First-principles data

With harmonic transition-state theory on rev-vdW-DF2, we obtain for the reaction Ru(CH2CHCH2)2(cod)* → Ru(cyclo[CCH2CH2CHCHCH2CH2CH])(CH2CHCH2)2* + H* on Ru(0001) precovered with 10.1 H per nm² (1.59 nm² cell, cod: 1,5-cyclooctadiene) (remark: this method missed its lab check on clean surfaces' barriers; the search may have missed a lower arrangement of the layer; any barrier to entering the layer is left out; may be too fast, as any rise to the separated fragments isn't counted) a decadic logarithm of the reactive sticking coefficient at 300 °C in the absence of blocking by the layer of -2.3.
Calculations on Ag_Ga in CuAu-I ordered InGaAs₂ in P4̄m2, tetragonal (net spin 1 μB at charge -1 and 0 μB at charge -2) with HSE (remark: such barriers missed their lab check, and real ones can be far lower) yield a ΔEb for electron capture, q = -1 (classical, from potential energy curves along the configuration coordinate) of 0.01 eV, a Marcus barrier for electron capture in charge state -1 of 0.01 eV and a Marcus barrier height for hole trapping at the defect with charge -2 of 0.43 eV.
Calculations on the removal of one surface atom as SiS(g) on initially bare Si(100), with buckled dimers (p(2×2)), after adsorbing 1.7 S per nm² (1.18 nm² cell) with r2SCAN+rVV10 (remark: not checked against measurements; an upper bound) yield an energy required for removal at the least strongly held site found, any ligands being taken from the surface of 4.72 eV.
Calculations on Ptᵢ in As₂Se₃ in C2/m, monoclinic (with the pure elements as reservoirs) with HSE (remark: a lower state may be missing; a hybrid suits this metal reservoir poorly; not checked against measurements) yield a defect formation energy with EF halfway between the VBM and CBM of 0.09 eV, an energetically most favorable charge state, Fermi level halfway between VBM and CBM of 0.00 e, a defect formation energy ΔHD,q (q = +2, EF = EV) of -0.83 eV, a defect formation energy ΔHD,q (q = 0, EF = EV) of 0.09 eV and a defect formation energy ΔHD,q (q = -2, EF = EV) of 1.42 eV.
Calculations on the formation of TiSi₂(s) + 3 TiCl₄(g) + 4 TiCl₃(g) + 8 CH₄(g) from 8 Ti(CH₃)Cl₃(g) + 2 SiH₄(g) with CCSD(T) with measured sublimation enthalpies and rev-vdW-DF2's formation energy of the solid yield an enthalpy of reaction at 298 K of -4.22 eV.
With r2SCAN+rVV10//rev-vdW-DF2, we obtain for the reaction 2 Ni(acac)2(g) + 13/2 [AlH(CH3)2]2(g) → Ni2Al3(s) + 4 Al(acac)(CH3)2(g) + 6 Al(CH3)3(g) + 13/2 H2(g) (acac: acetylacetonate) (remark: this method missed its lab check, putting depositions too far uphill) an E_elec(products) − E_elec(reactants) of -7.52 eV, a ΔG at 200 °C with each gas at 1 bar of -13.14 eV, a ΔG at 300 °C with each gas at 1 bar of -14.21 eV and a ΔG at 400 °C with each gas at 1 bar of -15.30 eV.
With r²SCAN, we obtain for the Si_In–C_P complex in zinc-blende InP (charge 0, atom: In with 1 C at 2.30 Å and 3 P at 2.59 to 2.63 Å, 2.3 Å from the defect) a ground-state Bader charge of In of 0.90 e and a Bader charge difference Δq of In (defective minus pristine crystal) of 0.08 e.
With rev-vdW-DF2, we obtain for two-layer GeI₂ with antiparallel alignment and atomic planes ordered AbC AcB from bottom to top (sites lettered from the bottom, anions in capitals) (remark: not checked against measurements; sensitive to the choice of valence shells) an interlayer spacing d (between the facing atomic planes) of 3.377 Å.
Calculations on F_O in bixbyite Y₂O₃ (net spin 1 μB at charge 0 and 0 μB at charge -1, in a metastable form at charge 0) with r²SCAN (remark: it has rearranged away from the named sites) yield a generalized coordinate change ΔQ, charge states 0/-1 of 1.88 amu^½ Å and a largest shift in atomic position between the relaxed 0 and -1 charge states of 0.15 Å.
Calculations on an O atom (bonded to 4 Zn at 1.92 to 2.02 Å) in In-Ga-Zn oxide (amorphous, 1:1:2 metal atomic ratio) (defect-free, quenched sample 7) with HSE06 on r2SCAN geometries (remark: such values missed their lab check; a learned potential made the glass) yield a nuclear quadrupole coupling constant C_Q of ¹⁷O of -2.12 MHz.
Calculations on the Zn_Ga–Zn_Ga complex in wurtzite GaN in P6₃mc, hexagonal (charge 0, spin 1, about Cs symmetry, nucleus: Ga with 4 N at 1.92 to 1.95 Å, 3.7 Å from the atom with the most spin, mean of 2 alike) with HSE (remark: probably depends on the cell's size) yield a ⁶⁹Ga quadrupole coupling constant of -5.96 MHz, a ηQ of 0.14, an integrated spin magnetization in the atom's Voronoi volume of -0.003 electrons, a local s-channel spin population (PAW-sphere projection) of -0.003 electrons, a l = 1 component of the spin population in the atom's PAW sphere of -0.002 electrons and an atomic d spin population ρd (PAW sphere) of 0.004 electrons.
Calculations on a Ga atom (bonded to 4 O; 3.71 Å from the defect) at an O vacancy (charge 0; the missing O was bonded to 2 In and 1 Ga; nearest metals Ga at 1.5 Å, In at 2.4 Å, In at 2.5 Å, Zn at 2.9 Å and Ga at 2.9 Å) in In-Ga-Zn oxide (amorphous, 2:3:1 metal atomic ratio) with HSE06 on r2SCAN geometries (remark: such values missed their lab check; a learned potential made the glass) yield a quadrupole interaction constant C_Q of the ⁷¹Ga nucleus of 20.8 MHz.